Experiment gives GaSb (F-43m) a formation enthalpy of -41.8 kJ/mol (298 K). Calculations on wurtzite GaSb with r²SCAN yield an E_f of -0.2 eV/atom.

With BLYP, we obtain for SrBiCuS3 (No. 63) an E_f of -1.0 eV/atom.

Calculations on Ba4GeBr4 (P-43m) with GGA-PBE yield an E_f of -1.7 eV/atom.

With r²SCAN, we obtain for MgCdSn2O6 (R3) (remark: doubtful: it includes the strain energy of another functional's geometry) an E_f of -2.0 eV/atom.

Calculations on Sc2GeSb2S7 (No. 164) with r²SCAN (remark: doubtful: it includes the strain energy of another functional's geometry) yield an E_f of -1.0 eV/atom.

With GGA-PBE, we obtain for GaInAsSb (No. 160) an E_f of -0.2 eV/atom.

With r²SCAN, we obtain for CsLiBi2O6 (No. 146) (remark: doubtful: it includes the strain energy of another functional's geometry) an E_f of -1.1 eV/atom.

Calculations on SnWS5 (No. 5) with GGA-PBE (remark: doubtful: it includes the strain energy of another functional's geometry) yield an E_f of -0.2 eV/atom.

Calculations on In2GaN3 (No. 156) with PBEsol+D3 (remark: doubtful: it includes the strain energy of another functional's geometry) yield an E_f of -0.3 eV/atom.

With AM05, we obtain for YZn5 (No. 191) an E_f of -0.3 eV/atom.

With WC, we obtain for cubic Ba2BiTaO6 (remark: doubtful: it includes the strain energy of another functional's geometry) an E_f of -2.6 eV/atom.

With r²SCAN, we obtain for Li13Al5 (No. 164) an E_f of -0.1 eV/atom.

With MACE-MPA-0 (machine-learned potential), we obtain for SrPbHf2O6 (No. 132) an E_f of -3.1 eV/atom.

Calculations on InAgO (Cmme) with GGA-PBE (remark: doubtful: it relaxed to a cell whose proportions differ from the given one's by over 8%) yield an E_f of -0.3 eV/atom.

Calculations on HfSnS4 (No. 24) with GGA-PBE yield an E_f of -0.8 eV/atom.

Calculations on 2H-CuGaO2 with PBE+D3(BJ) yield an E_f of -1.3 eV/atom.

Calculations on PtAg6CuAl8 (Pmmm) with GGA-PBE (remark: doubtful: it includes the strain energy of another functional's geometry) yield an E_f of -0.1 eV/atom.

Calculations on ZrHfSi2 (No. 47) with RPBE yield an E_f of -0.5 eV/atom.

Calculations on MgZnPb2Sb4 (I-4) with GGA-PBEsol yield an E_f of 0.1 eV/atom.

Calculations on Fe5Co2PtNi2 (P4mm) with r²SCAN yield an E_f of -0.1 eV/atom.

Calculations on Sn3SiGe4 (No. 215) with PET-OMat-S (machine-learned potential) yield an E_f of 0.1 eV/atom.

Calculations on ScYTa2O8 (No. 5) with SevenNet-l3i5+D3(BJ) (machine-learned potential) yield an E_f of -3.2 eV/atom.

With GGA-PBEsol, we obtain for RbAlPBr (Cc) an E_f of -0.8 eV/atom.

With LDA, we obtain for TaMoSb2Cl2 (No. 187) an E_f of -0.5 eV/atom.

With GGA-PBEsol, we obtain for NbMoSi4 (No. 65) an E_f of -0.6 eV/atom.

With WC, we obtain for LaScF6 (No. 164) an E_f of -4.0 eV/atom.

With AM05, we obtain for Zr5Al2C3 (R-3m) (remark: doubtful: it includes the strain energy of another functional's geometry) an E_f of -0.8 eV/atom.

In experiments on Sc2O3 (C-type (bcc), Ia-3), the formation enthalpy is -1909 kJ/mol, or -3.957 eV/atom (298.15 K). With GGA-PBEsol, we obtain for Sc2O3 (No. 148) an E_f of -3.6 eV/atom.

With MACE-MPA-0 (machine-learned potential), we obtain for In5GaSbAs5 (Cm) an E_f of -0.2 eV/atom.

Experiment gives MoN (phase not stated) a formation enthalpy of -17 kcal/mol. With MS2, we obtain for NiAs-type MoN (remark: doubtful: it includes the strain energy of another functional's geometry) an E_f of -0.1 eV/atom.

With r²SCAN, we obtain for AlIn3P4 (No. 215) (remark: doubtful: it includes the strain energy of another functional's geometry) an E_f of -0.5 eV/atom.

Calculations on Ce3Sn (No. 221) with PET-OMat-S (machine-learned potential) yield an E_f of -0.4 eV/atom.